Simulation summary

- MoNbSe4 (space group P-6m2), +1.6% biaxial strain in the (0001) plane, other dimensions held: PBE+D3(BJ) average distance from each atom to its closest neighbor 2.573 Å, minimum first-shell coordination distance d_min of Se 2.554 Å, longest Se bond length in the first coordination shell 2.591 Å
- tetragonal niobium monohydride (space group #139), (001) biaxial strain, ε∥ = +1.5%, ε⊥ = 0: DFT (r2SCAN) average distance from each atom to its closest neighbor 1.956 Å, minimum first-shell coordination distance d_min of H 1.956 Å, longest H bond length in the first coordination shell 1.956 Å
- trigonal nickel monoaluminide (space group #164), same cell size and shape as TiAl: DFT (PBEsol) average distance from each atom to its closest neighbor 2.463 Å, average Ni-site bond length (12 nearest neighbors) 2.722 Å
- orthorhombic Ga3AsSb2 (space group #44), same cell size and shape as In3AsSb2: DFT (PBEsol) average distance from each atom to its closest neighbor 2.692 Å, average Ga-site bond length (4 nearest neighbors) 2.763 Å
- cubic germanium antimonide (space group #225), same cell size and shape as SnSb: DFT (PBEsol) average distance from each atom to its closest neighbor 3.038 Å, average Ge-site bond length (6 nearest neighbors) 3.038 Å
- tetragonal AgBiCrMoO8 (space group #82), (110) biaxial strain, ε∥ = -3%, ε⊥ = 0: DFT (PBE) average distance from each atom to its closest neighbor 1.835 Å, minimum first-shell coordination distance d_min of Ag 2.424 Å, longest Ag bond length in the first coordination shell 2.548 Å
- SiGe5N8 (space group Pm), -3% biaxial strain in the (010) plane, other dimensions held: DFT (PBEsol) average distance from each atom to its closest neighbor 1.775 Å, minimum first-shell coordination distance d_min of Si 1.700 Å, longest Si bond length in the first coordination shell 1.756 Å
- Y2GeSiO7 (space group Pm), +2% biaxial strain in the (001) plane, other dimensions held: DFT (PBE) average distance from each atom to its closest neighbor 1.792 Å, minimum first-shell coordination distance d_min of Y 2.212 Å, longest Y bond length in the first coordination shell 2.559 Å
- tetragonal NiPd2Zn (space group #123), same cell size and shape as NiCu2Zn: DFT (PBEsol) average distance from each atom to its closest neighbor 2.502 Å, average Pd-site bond length (12 nearest neighbors) 2.526 Å
- SnMgO2, sheet, -1% biaxial strain in its plane: DFT (r2SCAN) average distance from each atom to its closest neighbor 2.003 Å, distance between the outermost atomic planes 6.865 Å, minimum first-shell coordination distance d_min of O 1.938 Å
- columbite titanium dioxide, uniaxial ε_[010] = -3%, ε⊥ = 0: DFT (PBE) average distance from each atom to its closest neighbor 1.873 Å, minimum first-shell coordination distance d_min of Ti 1.873 Å, longest Ti bond length in the first coordination shell 2.077 Å
- SnSi7 (space group I-42m), on the lattice of GeSi7: DFT (PBEsol) average distance from each atom to its closest neighbor 2.334 Å, average Sn-site bond length (4 nearest neighbors) 2.514 Å